Calculated properties

Within DFT (PBE), the (11-20) surface of CuPt-ordered Ga2PAs in R3m (4.0 Å film) is found to have an electron affinity of 4.27 eV.